Calculated properties

crystal; symmetry; system; functional; remark; result
InGa2AlSb4; R3m; -; r²SCAN+rVV10; -; formation energy per atom -0.20 eV/atom
rhombohedral NbAu3; R-3m; -; r2SCAN meta-GGA; doubtful: it relaxed to a cell whose proportions differ from the given one's by over 8%; "electronic density of states near the Fermi level (within about 0.4 eV) 1.351 states/eV per atom; highest Γ-point phonon frequency of the simulation cell 155.9 cm-1"
trigonal Zr2TaSiC4; P3m1; -; DFT (PBEsol); -; lowest zone-center optical phonon frequency (negative if imaginary) 52.68 cm-1
rhombohedral rhenium diboride; R-3m; -; DFT-LDA; -; electronic density of states near the Fermi level (within about 0.2 eV) 0.283 states/eV per atom
trigonal Pt3Se4Te2; P3m1; -; rVV10; -; electronic density of states near the Fermi level (within about 0.2 eV) 0.349 states/eV per atom
CoTi; P4/mmm; on the lattice of CoMn; r2SCAN meta-GGA; -; "avg. NN distance rNN 2.539 Å; average of the 12 shortest interatomic distances from the Ti site 2.587 Å"
trigonal W3VSi2C6; P3m1; -; DFT (PBEsol); -; lowest zone-center optical phonon frequency (negative if imaginary) 32.06 cm-1
rhombohedral HgZn4Se2Te3; R3m; -; HSE06 hybrid DFT; -; formation energy per atom -0.60 eV/atom
tetragonal CoPt8; I4/mmm; -; PBEsol+DMFT; -; "maximum long-time d-shell magnetic moment in the paramagnetic phase 1.803 μB; largest instantaneous d-shell magnetic moment 2.008 μB"
tetragonal SrAuBi; I4_1md; -; DFT (PBEsol); without LO-TO splitting; highest-frequency Γ mode without LO–TO splitting 139 cm-1
B19 WIr; -; (010) plane strained biaxially by -2.25%; DFT-LDA; -; "electronic density of states near the Fermi level (within about 0.2 eV) 0.592 states/eV per atom; average Fermi velocity 5.923 10⁵ m/s"
orthorhombic Ta2ZnAl; Amm2; (001) plane strained biaxially by +2%; HSEsol; -; "electronic density of states near the Fermi level (within about 0.2 eV) 0.335 states/eV per atom; average Fermi velocity 4.878 10⁵ m/s; strain energy Es 13.60 meV atom⁻¹; direction-averaged in-plane stress σip (positive for tension) 6.729 GPa"
monoclinic Sc2AlN3; C2/m; in the Sc2GaN3 lattice; evGW@r²SCAN; -; calculated lowest direct band-gap energy E_dir 2.821 eV
hexagonal Ti2RhPtGa2; P-6m2; -; MS-PBEl; -; atomic volume 14.9 Å³/atom
tetragonal AuCu2SbS4; I-42m; under uniaxial strain of +1% in the [001] direction; DFT (PBEsol); -; "electronic density of states near the Fermi level (within about 0.2 eV) 0.263 states/eV per atom; strain energy Es 0.273 meV atom⁻¹; uniaxial tensile stress (negative in compression) 0.381 GPa"
rhombohedral P4Te3; R-3m; -; mTASK; -; electronic density of states near the Fermi level (within about 0.2 eV) 0.149 states/eV per atom
CuAu-type NbIr; -; -; SevenNet-l3i5 (machine-learned potential); without LO-TO splitting; highest-frequency Γ mode without LO–TO splitting 172 cm-1
La2ZrNbGe2; Immm; -; r2SCAN meta-GGA; -; electronic density of states near the Fermi level (within about 0.2 eV) 0.927 states/eV per atom
rhombohedral Pt3Sn2Pb; R32; -; DFT-LDA; -; calculated band-gap energy 0.00 eV
rhombohedral IrCu; R-3m; -; PET-OMAD-S (machine-learned potential); -; "C44 85.55 GPa; Hill-averaged Poisson ratio 0.312; polycrystalline P-wave velocity 4.977 km s⁻¹; aggregate shear-wave velocity VS 2.600 km s⁻¹; θD from the mean sound velocity 369.0 K"
LaNi2P2; I4/mmm; +2% biaxial strain in the (001) plane, other dimensions held; AM05; -; "electronic density of states near the Fermi level (within about 0.2 eV) 0.386 states/eV per atom; strain energy Es 11.97 meV atom⁻¹; direction-averaged in-plane stress σip (positive for tension) 6.338 GPa"
SrGeS2; R-3m; -; r2SCAN meta-GGA; -; "density 3.892 g/cm^3; avg. NN distance rNN 2.843 Å; cell parameter a 4.080 Å; cell parameter along the c axis 19.92 Å; average of the 6 shortest interatomic distances from the Ge site 2.802 Å"
orthorhombic InAl3As4; Amm2; -; DD-RSH-CAM+SOC; -; calculated band-gap energy 1.84 eV
HfAuAgZn; F-43m; on the lattice of HfAuCuZn; DFT (PBEsol); -; "electronic density of states near the Fermi level (within about 0.2 eV) 0.323 states/eV per atom; average Fermi velocity 6.533 10⁵ m/s"
rhombohedral GeIn2Te4; R-3m; -; optB88-vdW; -; calculated band-gap energy 0.00 eV
Ti2Ru3PtAl2; I-4m2; -; PET-MAD-S 1.6 (machine-learned potential); without LO-TO splitting; highest-frequency Γ mode without LO–TO splitting 387 cm-1
orthorhombic CdSnPAs; I2_12_12_1; under biaxial strain of +2% in the (100) plane, other dimensions fixed; HSE06 hybrid DFT; -; calculated band-gap energy 0.53 eV
tetragonal MgHfZrPd; P4mm; -; SOGGA; -; atomic volume 19.3 Å³/atom
rhombohedral Gd3Sc3TeO12; R3; -; r2SCAN meta-GGA; -; electron effective mass m* 1.06 m_0
Sn5Se6; C2/m; -; DFT (PBEsol); -; calculated band-gap energy 0.00 eV
tetragonal Cu4TiTe4; I-42m; under uniaxial strain of +0.75% in the [110] direction; DFT (PBEsol); doubtful; ε(0) 14.3
Fe2PtPd; P4/mmm; +1.6% biaxial strain in the (001) plane; BLYP+SOC; -; net spin moment 1.64 Bohr magnetons per atom